DFT results

Zr3Rh2CuAl3 (space group P-62m)
functional: r2SCAN meta-GGA
minimum copper–aluminum bond distance d_min: 2.49 Å
minimum rhodium–aluminum bond distance d_min: 2.73 Å
minimum zirconium–rhodium bond distance d_min: 2.77 Å

Zr2Ni6Zn (space group C2/m)
functional: r2SCAN meta-GGA
minimum nickel–zinc bond distance d_min: 2.35 Å
Ni–Ni nearest-neighbor distance: 2.37 Å
minimum zirconium–nickel bond distance d_min: 2.72 Å